Computed values

| Formula | Symmetry | System | Method | Remark | Result |
|---|---|---|---|---|---|
| clean TiN (100) facet | - | tetrakis(dimethylamido)zirconium adsorbed, supercell area of 1.16 nm² | transition-state theory on optB88-vdW//r²SCAN+rVV10 | not checked against measurements | Arrhenius activation energy of molecular desorption (250 °C) 2.85 eV; log10 of the rate constant of molecular desorption in s⁻¹ (150 °C) -10.1; log10 of the rate constant of molecular desorption in s⁻¹ (250 °C) -3.6; log10 of the rate constant of molecular desorption in s⁻¹ (350 °C) 0.8; log10 of the rate constant of molecular desorption in s⁻¹ (450 °C) 4.0 |
| gas-phase reaction Cu(iPr-amd)2 + H2O → Cu(OH)(iPr-amd) + HiPr-amd | - | iPr-amd: N,N'-diisopropylacetamidinato | transition-state theory on ωB97M(2)//ωB97M-V | not checked against measurements; the saddle lies below the separated products; the reactants first form a complex; the barrier from the reactants' complex may be much higher | log10 of the rate per molecule in s⁻¹ under 100 Pa of the co-reactant (200 °C) 4.8; log10 of the rate per molecule in s⁻¹ under 100 Pa of the co-reactant (300 °C) 4.3; log10 of the rate per molecule in s⁻¹ under 100 Pa of the co-reactant (400 °C) 3.9 |
| gaseous methoxo(methyl)bis(methylcyclopentadienyl)zirconium (Zr(MeCp)2Me(OMe)) | - | C atom (bonded to H, 2 C and Zr; C-C 1.41 to 1.42 Å, C-Zr 2.56 Å; one of 4 alike), one molecule in free space | RPBE ΔSCF on r²SCAN+rVV10 geometries | its lab check passed, but lacked some of these elements | core-level C 1s binding energy (from the vacuum level, calibrated to one measured line) 289.65 eV; core-level C 1s binding-energy shift (relative to C bonded to 4 H in gaseous CH4) -1.19 eV |
| one Rh atom on suspended single-layer 1H-MoSe2 with two vertically aligned Se vacancies, one per face | - | - | rev-vdW-DF2 on r²SCAN+rVV10 geometries | the same calculation in r2SCAN+rVV10 missed its lab check; the saddle is unconfirmed | energy relative to the free atom (at the transition state for passing through) -3.54 eV; energy relative to an adatom on the pristine sheet (at the transition state for passing through) -0.54 eV |
| wurtzite ZnO | P63mc | Cu on Zn's site next to interstitial H, charge 0, atom: O with 3 Zn at 1.94 Å and 1 Cu at 2.28 Å, 2.3 Å from the defect | r²SCAN ΔSCF | such values missed their lab check | core-level O 1s binding-energy shift (relative to the perfect crystal) -0.61 eV; initial-state part of the O 1s shift (relative to the perfect crystal) -0.44 eV; final-state (screening) part of the O 1s shift (relative to the perfect crystal) -0.17 eV |
| Pd5CdSe | P4/mmm | r2SCAN structure | HSE06 + Boltzmann transport with a constant mean free path | not checked against measurements | transverse orbital magnetoresistance Δρ/ρ (averaged over three axes, with field times mean free path at 100 T nm) 1.6 %; transverse orbital magnetoresistance Δρ/ρ (averaged over three axes, with field times mean free path at 1000 T nm) 39 %; longitudinal orbital magnetoresistance Δρ/ρ (averaged over three axes, with field times mean free path at 100 T nm) 0.55 %; longitudinal orbital magnetoresistance Δρ/ρ (averaged over three axes, with field times mean free path at 1000 T nm) 13 % |
| copper | Fm-3m | P replacing Cu at the peak of the γ-surface path for a 1/2[1-10] displacement on (110) | r2SCAN | not checked against measurements | segregation energy (on the site nearest the fault plane, negative if bound) -0.647 eV |
| ion-pair dissociation of gaseous Ga(OSiH3) into Ga⁺ and SiH3O⁻ by electron impact | - | - | PBE0-D3(BJ)//ωB97X-D3(BJ) | not checked against measurements | thermochemical threshold energy at 0 K 7.85 eV |
| hydroxylated monoclinic ZrO2 (-111) facet with 4.5 μ-OH groups per nm² | - | surface Zr atom (bonded to 6 O, and to N of the adsorbate; 1.5 Å below the adsorbate-free surface's top heavy atom) beside the adsorbed product of the step O-Zr(NMe2)3* + H2O → O-Zr(NMe2)2(OH)* + HNMe2 (earlier: Zr(NMe2)4 binds at O-H and loses NMe2 as HNMe2), adsorbed at a surface density of 0.75 × 10¹⁴ per cm² | HSE06 ΔSCF on r²SCAN+rVV10 geometries | its lab check passed, but had no case like this; the product may have lower forms; less sure for a transition metal in a compound | core-level Zr 3d5/2 binding-energy shift (relative to the substrate's own line) -0.07 eV |
| amorphous phase of In-Ga-Zn-O with 2:3:1 cation stoichiometry | - | H atom (of a hydroxyl; nearest O at 1.004 and 1.64 Å; its O has Ga at 1.90 Å (which has 4 O), In at 2.12 Å (6 O)) at interstitial H (charge -1; as a hydroxyl; nearest metals Ga at 2.5 Å, In at 2.5 Å, Ga at 2.6 Å, Ga at 3.0 Å and Ga at 3.0 Å) | HSE06 on r²SCAN geometries | such values missed their lab check, which had only other elements; a learned potential made the glass; it may ionize in a larger cell; metals trap two of the electrons, and in HSE06 such forms are almost never as stable as charge +1 | quadrupole coupling C_Q of ²H 0.180 MHz; field-gradient asymmetry η 0.08 |
| CHCHCHCHCHCH2CHC(ads) → CHCHCHCHCHCHCHC(ads) + H(ads) on Al-terminated θ-phase CuAl2(001) | - | - | harmonic transition-state theory on rev-vdW-DF2 | this method missed its lab check on barriers | log10 of the forward rate constant in s⁻¹ (200 °C) 4.0; log10 of the forward rate constant in s⁻¹ (300 °C) 5.7; log10 of the forward rate constant in s⁻¹ (400 °C) 6.9; log10 of the backward rate constant in s⁻¹ (300 °C, per site at unit coverages) 6.1 |
| titanium disilicide | Cmcm | random distribution of titanium vacancies, concentration 9% on the titanium sublattice, 3.0 per 100 sites overall, frozen ions, orientationally averaged | r²SCAN + Kubo-Greenwood on PBEsol geometries | not checked against measurements | residual resistivity 147 μΩ cm; residual resistivity per defect concentration 49 μΩ cm per % of sites |
| HfZrO4 | P21 | Si on Zr's site, an ordered alloy | DD-RSH-CAM | this charge state isn't settled | distance from the Si atom to its nearest neighbour, O (charge -2) 1.74 Å; displacement of the Si atom from the lattice site (charge -2) 0.53 Å |
| a-InGaZnO4 model prepared by cooling at 3 K/ps | - | O atom (bonded to 3 In and 1 Zn; 3.32 Å from the defect) at an O vacancy (charge 0; the missing O was bonded to 2 In and 1 Zn; nearest metals In at 1.8 Å, In at 1.9 Å, Zn at 2.0 Å, Ga at 3.0 Å and Zn at 3.4 Å) | r2SCAN | such values missed their lab check; a learned potential made the glass | quadrupole coupling C_Q of ¹⁷O -2.67 MHz; field-gradient asymmetry η 0.32 |
| CH3C(CH2)CH2 adsorbate on Ru/Si-terminated RuSi(110) in the CsCl structure | - | - | RPBE//rev-vdW-DF2 | the same calculation in rev-vdW-DF2 missed its lab check | formation energy (against CH4(g) and H2(g)) 4.32 eV |
| gaseous AlH(SiHCl2)(CH3) | - | - | ωB97X-D3(BJ) | - | dipole moment 2.17 D |
| amorphous phase of In-Ga-Zn-O with 2:1:2 cation stoichiometry | - | In atom (with a share of the trapped electrons; neighbours O at 2.15, 2.18, 2.19, 2.24 and 2.41 Å; nearest metal Ga at 2.73 Å; 1.94 Å from the defect) at an O vacancy (charge 0; the missing O was bonded to 1 In and 2 Ga; nearest metals Ga at 1.2 Å, In at 1.9 Å, Ga at 2.1 Å, Ga at 3.3 Å and Zn at 3.4 Å) | LAK ΔSCF on r²SCAN geometries | not checked against measurements; a learned potential made the glass; it may ionize in a larger cell | core-level In 3d binding-energy shift (relative to its element's mean in the defect-free film) -0.58 eV |
| FeB-type hafnium monosilicide | - | (100)-oriented single crystal, current direction [010], completely diffuse boundary scattering at the surfaces | r²SCAN + a Boltzmann size-effect model | not checked against measurements; its bulk resistivity comes from a calculation that missed its lab check | thin-film resistivity at 295 K (5 nm thick) 44.4 μΩ cm; thin-film resistivity at 295 K (10 nm thick) 31.7 μΩ cm; thin-film resistivity at 295 K (20 nm thick) 24.5 μΩ cm |
| gallium(III) nitride | P6_3mc | Mg_i at the core of the mixed threading dislocation with b = 1/3⟨11-23⟩, 1/3⟨11-23⟩ dislocation on (1-100), line parallel to [0001], energetically preferred core among those found, defect–defect distance along the line 10.4 Å | dielectric-dependent r²SCAN hybrid on r²SCAN geometries | the same calculation in r2SCAN missed its lab check in Si; the core shifts or is rebuilt, so it depends on the defects' spacing; may not be converged with the cell's size | binding energy to the dislocation (positive if they attract, Fermi level at mid-gap, charge 0 at the core and +2 in the bulk) 4.24 eV |
| Rh(acac)(CO)2* on the Rh(111) surface | - | acac: acetylacetonate | optB88-vdW//rev-vdW-DF2 | the same calculation in rev-vdW-DF2 missed its lab check on binding energies | harmonic free energy of adsorption at 10 Pa (200 °C) -1.79 eV; harmonic free energy of adsorption at 10 Pa (300 °C) -1.47 eV; harmonic free energy of adsorption at 10 Pa (400 °C) -1.16 eV |
| C_ad on free-standing ML 2H-MoS2 | - | - | HSE06 | the same atoms are lower as another defect; not checked against measurements | binding energy of the free neutral atom to the sheet (positive if bound) 2.30 eV |
| the reaction CHC* → CH* + C* on Ru(0001) precovered with 3.9 O per nm² | - | 1.02 nm² cell | harmonic transition-state theory on r²SCAN+rVV10//rev-vdW-DF2 | the same calculation in rev-vdW-DF2 missed its lab check on clean surfaces' barriers | log10 of the forward rate constant in s⁻¹ (200 °C) -0.6; log10 of the forward rate constant in s⁻¹ (300 °C) 1.7; log10 of the forward rate constant in s⁻¹ (400 °C) 3.4; log10 of the backward rate constant in s⁻¹ (300 °C, per site at unit coverages) 4.2 |
| Si22C22O33H66 model of organosilicate glass (SiCOH) with a methyl-to-silicon ratio of 1 | - | reaction Si-CH3 + H2 → Si-H + CH4 of one molecule with one Si-CH3 bond, at one 1.85 Å bond picked for a low product, with the attacked Si bonded to 3 O and 1 C, and the leaving C to 3 H and 1 Si at angles of 110°, 110° and 113° to the bond, at the transition state | r²SCAN+rVV10 | the glass is a bond-switching model; other bonds change too | imaginary wavenumber with the rest of the glass held still 1235 cm-1; distance from the attacked Si to the leaving C 2.18 Å; distance from the attacked Si to the molecule's attacking H 1.68 Å; distance from the molecule's attacking H to the transferred H 1.14 Å; distance from the leaving C to the transferred H 1.34 Å |
| hydroxylated monoclinic HfO2(-111) with 2.3 terminal OH, 2.3 bridging OH and 2.3 H2O per nm² | - | etch step *Hf + *OH + HF(g) + NH3(g) → *Hf-F + H2O(g) + NH3(g) (HF turning OH into H2O, with NH3 as the proton's relay), cell area 1.31 nm² | HSE06-D3(BJ)//r²SCAN+rVV10 | not checked against measurements; a better way to the gas may need less; the product is barely a minimum | desorption energy of both gaseous products 1.74 eV |
| CH3NCH* dissociation into CH3N* and CH* on the Al/Rh-terminated RhAl(110) surface | - | - | harmonic transition-state theory on r²SCAN+rVV10//rev-vdW-DF2 | the same calculation in rev-vdW-DF2 missed its lab check on barriers | log10 of the forward rate constant in s⁻¹ (200 °C) -3.4; log10 of the forward rate constant in s⁻¹ (300 °C) -0.5; log10 of the forward rate constant in s⁻¹ (400 °C) 1.5; log10 of the backward rate constant in s⁻¹ (300 °C, per site at unit coverages) 2.5 |
| TiC | Fm-3m | Si on Ti's site | r2SCAN | - | Bader charge of Si 2.74 e; magnetic moment of Si 0.0 μB; relaxation volume -3.2 Å³; shortest Si-C distance 2.10 Å |
| NiSi | Pnma | free-standing 0.51 nm thick (100) film, 8 atomic layers, both faces Si-terminated and cut 0.87 Å above the next Ni layer, 300 K, current along [010] | PBEsol on rescaled r²SCAN geometries | not checked against measurements | ballistic conductance per width 6.16 G₀/nm; ballistic conductance per cross-sectional area 0.935 ×10¹⁵ S/m²; ratio to the bulk's ballistic conductance per area 1.62; ratio to the bulk's conductivity (at the same constant relaxation time) 1.19 |
| bare WC(0001), ending in W | - | reaction MoOCl4 → MoCl4* + O*, 0.88 nm² cell | rev-vdW-DF2//r²SCAN+rVV10 | not checked against measurements | reaction energy (from the separated reactants to the adsorbed products) -6.78 eV |
| extra Al atom in borophosphosilicate glass with 3 B and 2 P per 14 Si | - | charge state 0, averaged over cells | DD-PBE0 on r²SCAN geometries | not checked against measurements; the glass is a bond-switching model; charge or spin leaves the guest in some cells; a saddle is unconfirmed; a lower path may be missing | barrier to migrate 10 Å from its lowest site 5.36 eV |
| bare Mo(110) slab | - | reaction [C4H10O3P]* + Mo(CO)6 → [C4H10O3P]Mo(CO)5* + CO at a full inhibitor layer of butylphosphonic acid (bound by BuPO3H2 → PC4H10O3* + ½ H2; 5.9 per nm²), less one molecule per cell,, supercell area 1.54 nm², p_gas = 10 Pa | transition-state theory on optB88-vdW//r²SCAN+rVV10 | not checked against measurements; from a constrained structure, not a true saddle; the final products' energy is unknown; the reference layer relaxed to a lower form; with estimated vibrations | log10 of the net rate per site in s⁻¹, ignoring competing reactions (150 °C) -66.6; log10 of the net rate per site in s⁻¹, ignoring competing reactions (250 °C) -54.6; log10 of the net rate per site in s⁻¹, ignoring competing reactions (350 °C) -46.4 |
| Gd/Nb co-doped tetragonal ZrO2 (P42/nmc) with 3.12% Gd and 3.12% Nb on the cation sites | - | relaxed lattice parameters and positions (zero stress), one Zr30GdNbO64 SQS, no configurational averaging | r2SCAN | not checked against measurements | shortest edge of the pseudocubic cell 5.099 Å; middle edge of the pseudocubic cell 5.103 Å; longest edge of the pseudocubic cell 5.237 Å |
| hydroxylated α-Al2O3 substrate, (0001) face, bridging OH site density 15.3 nm⁻² | - | reaction O-H* + O-ZrCl3* → (O)2ZrCl2* + HCl (later ligand exchange; following O-H* + ZrCl4 → O-ZrCl3* + HCl; the grafted Zr is bonded to one O and two OH of the surface), surface supercell of 1.37 nm² | rev-vdW-DF2//r²SCAN+rVV10 | not checked against measurements | reaction energy (to the separated products, at the best site found) 1.63 eV |